Calculated properties

compound	space group	theory	formation energy [eV/atom]
zirconium niobium silicide ZrNbSi4	No. 12	PBEsol	-0.62